First-principles data

compound, system, functional, remark, C_Q(⁷¹Ga) [MHz]
amorphous Ga2O3, "Ga atom (bonded to 5 O; 2.70 Å from the defect) at interstitial H (charge -1; as a hydroxyl; nearest metals Ga at 2.4 Å, Ga at 2.5 Å, Ga at 2.7 Å, Ga at 2.9 Å and Ga at 3.2 Å)", LAK on r2SCAN geometries, such values missed their lab check; a learned potential made the glass; metals trap two of the electrons; includes a lasting rearrangement of the glass, 19.5
amorphous InGaZnO4, "Ga atom (bonded to 4 O; 3.54 Å from the defect) at an O vacancy (charge +2; the missing O was bonded to 1 In, 1 Ga and 2 Zn; nearest metals Zn at 2.2 Å, Zn at 2.4 Å, Ga at 2.5 Å, In at 2.6 Å and Ga at 3.5 Å)", LAK on r2SCAN geometries, such values missed their lab check; a learned potential made the glass, -6.2